Formula	Space group	System	Method	Result
MoN<sub>2</sub>Ti	#166	at 3 gigapascals	DFT (r2SCAN)	mean density of states in a window of roughly ±0.2 eV centred on E<sub>F</sub> 0.504 states/eV per atom; mean Fermi velocity ⟨v<sub>F</sub>⟩ 5.562 10⁵ m/s
NaSb	#123	-	MACE-MPA-0 (machine-learned potential)	Hill shear modulus 16.19 GPa; VRH-averaged elastic modulus E 42.10 GPa; elastic stiffness coefficient c<sub>11</sub> 67.09 GPa; elastic stiffness coefficient c<sub>12</sub> 24.89 GPa; elastic stiffness coefficient c<sub>13</sub> 16.55 GPa; elastic stiffness coefficient c<sub>33</sub> 66.08 GPa
CGe<sub>3</sub>SnTi<sub>3</sub>	#8	-	DFT (r2SCAN)	mean atomic volume 16.7 Å^3/atom
MoSSe<sub>3</sub>W	#156	-	rev-vdW-DF2	lattice parameter a 3.268 angstrom; lattice constant c 12.88 angstrom; ρ 7.650 g/cm^3; ⟨d<sub>NN</sub>⟩ 2.502 angstrom; minimum first-shell coordination distance d<sub>min</sub> of Se 2.539 angstrom; largest Se–ligand distance in the first coordination shell 2.541 angstrom
Al<sub>2</sub>LaLuO<sub>6</sub>	#123	using the LaFeAl<sub>2</sub>O<sub>6</sub> cell parameters	DFT (PBE)	⟨d<sub>NN</sub>⟩ 2.006 angstrom; average Lu-site bond length (12 nearest neighbors) 2.607 angstrom
ordered CdS<sub>0.5</sub>Se<sub>0.5</sub>	#160	-	DFT (LDA)	directionally averaged hole effective mass (harmonic mean) 0.151 m0
TiW	#166	-	DFT (r2SCAN)	heat of formation 0.29 eV atom⁻¹
AgAlSSe	#160	(0001)-plane biaxial strain: +3%	r2SCAN+D3(BJ)	calculated energy band gap 0.00 eV